Computed values

* gas-phase reaction Be(OtBu)2 → Be(OtBu) + OtBu: a collision-limit estimate on ωB97M(2)//PBE0-D3(BJ) (remark: not checked against measurements) log10 of the upper limit to the high-pressure-limit rate constant (s⁻¹) at 200 °C -37.8, log10 of the upper limit to the high-pressure-limit rate constant (s⁻¹) at 300 °C -27.9, log10 of the upper limit to the high-pressure-limit rate constant (s⁻¹) at 400 °C -20.9
* WSi$_2$ (C11b), (112)[1$\bar{1}$0] symmetric tilt GB, W on Si site, substituting on the most compressed Si site, one antisite atom per 0.82 nm²: DFT-r2SCAN (remark: not checked against measurements) energy change on moving the solute from a substitutional site in bulk WSi$_2$ to the segregation site -0.64 eV
* the reaction Al(CH2CHCH2)Cl2* → AlCl2* + CH2CHCH2* on Al/Co-terminated CoAl(110): rev-vdW-DF2 (remark: the saddle has no imaginary mode on a rigid slab) stretched Al-C bond length in the TS geometry (bond breaking) 2.73 Å, net Bader charge of the adsorbate at the transition state -0.16 e, zero-point energy correction to the forward activation energy -0.01 eV
* amorphous In-Zn oxide (In:Zn = 5:1), In atom (bonded to 6 O; 3.23 Å from the defect) at interstitial H (charge -1; as H on metal; nearest metals In at 1.9 Å, In at 2.0 Å, In at 2.2 Å, In at 3.2 Å and Zn at 3.3 Å): DFT-r2SCAN (remark: such values missed their lab check, which had only other elements; a learned potential made the glass; usually not the lowest form at this charge) ¹¹⁵In nuclear quadrupole coupling constant (C_Q) -331 MHz, asymmetry parameter of the nuclear quadrupole interaction 0.39
* baddeleyite-type hafnia, T = 300 K, BTE-RTA: r2SCAN + Boltzmann transport (3- and 4-phonon and isotope scattering) (remark: the host's anharmonic force constants fit less well than usual) frequency below which phonons contribute 10% of κ$_L$ 0.72 THz, frequency below which phonons contribute 50% of κ$_L$ 2.3 THz, frequency below which phonons contribute 90% of κ$_L$ 7.0 THz
* Hf-O bond-breaking reaction in wet etching of Hf silicate by aqueous HF (cluster model Hf(OH)$_3$-OSi(OH)$_3$), plus 3 explicit H2O, etchant conc. 1 M, route beginning with attachment of the incoming group to the metal: ωB97M-V/C-PCM//B3LYP-D4 (remark: this method missed its lab check; the change with temperature is unreliable; the metal has fewer neighbors than in many solids, so may react far more easily than its film; the metal may hold too few waters; ωB97M-V's barriers on metals are below measured ones; forms with a further bridge, which can be much lower, were left out) log₁₀(k$_{TST}$/s⁻¹) per bond (80 °C, [etchant] = 1 M) 1.7
* wurtzite AlN (P63mc), As on N's site, charge +3, spin 1/2, about C1 symmetry, nucleus: Al with 4 N at 1.86 to 1.91 Å, 4.97 Å from the atom with the most spin: PBEsol on HSE06 geometries (remark: the isotropic part lacks core polarization) ²⁷Al isotropic hyperfine coupling constant 9.87 MHz, ²⁷Al anisotropic hyperfine constant b (A∥ = a + 2b) 2.22 MHz
* SiO2 on 4H-SiC(11-20), O atom (bonded to 2 Si at 1.65 to 1.68 Å with an angle of 121°; 4.9 Å from the defect's centre; 0.7 Å into the amorphous SiO2 from the interface) at an O vacancy (charge 0; 0.6 Å into the amorphous SiO2 from the interface) in a stack: r2SCAN ΔSCF on HSE06 geometries (remark: atoms' shifts narrowly missed their lab check; one small model of the interface) O 1s CLS vs. mean BE inside defect-free a-SiO$_2$ -0.49 eV